1. EuCl<sub>3</sub>·6H<sub>2</sub>O (No. 13): r²SCAN+rVV10 gravimetric heat capacity at constant volume (298 K) 0.862 kJ/(kg K)
2. indium sesquitelluride (In<sub>2</sub>Te<sub>3</sub>) (No. 44): r²SCAN+rVV10 gravimetric heat capacity at constant volume (298 K) 0.198 kJ/(kg K)
3. Er(SeO3)F (P21/c): DFT-r2SCAN gravimetric heat capacity at constant volume (298 K) 0.375 kJ/(kg K)
4. MnFeTi<sub>2</sub>O<sub>6</sub> (No. 1): r²SCAN+U gravimetric heat capacity at constant volume (298 K) 0.632 kJ/(kg K)
5. Sr<sub>2</sub>TaN<sub>3</sub> (No. 15): DFT-r2SCAN gravimetric heat capacity at constant volume (298 K) 0.305 kJ/(kg K)
6. CaMg<sub>2</sub>BiAs (No. 156): r²SCAN+rVV10 gravimetric heat capacity at constant volume (298 K) 0.315 kJ/(kg K)
7. B<sub>2</sub>AsP (No. 122): DFT-r2SCAN gravimetric heat capacity at constant volume (298 K) 0.493 kJ/(kg K)
8. vanadium trichloride (VCl<sub>3</sub>) (No. 2): r²SCAN+U+rVV10 gravimetric heat capacity at constant volume (298 K) 0.576 kJ/(kg K)
9. MgAl<sub>2</sub>Se<sub>4</sub> (No. 121): r²SCAN+rVV10 gravimetric heat capacity at constant volume (298 K) 0.399 kJ/(kg K)
10. KMgIrCl<sub>6</sub> (No. 163): r²SCAN+rVV10 gravimetric heat capacity at constant volume (298 K) 0.441 kJ/(kg K)
11. ilmenite-type TiSnO3 (R-3): r²SCAN+rVV10 gravimetric heat capacity at constant volume (298 K) 0.451 kJ/(kg K)
12. CsPbPO<sub>4</sub> (No. 62): DFT-r2SCAN gravimetric heat capacity at constant volume (298 K) 0.299 kJ/(kg K)
13. ordered Mg<sub>0.5</sub>Hg<sub>0.5</sub>Se (No. 156): r²SCAN+rVV10 gravimetric heat capacity at constant volume (298 K) 0.247 kJ/(kg K)
14. Y<sub>3</sub>InS<sub>6</sub> (No. 58): DFT-r2SCAN gravimetric heat capacity at constant volume (298 K) 0.400 kJ/(kg K)
15. SrBiF<sub>7</sub> (No. 11): DFT-r2SCAN gravimetric heat capacity at constant volume (298 K) 0.446 kJ/(kg K)
16. TaIrSi (No. 216): DFT-r2SCAN gravimetric heat capacity at constant volume (298 K) 0.169 kJ/(kg K)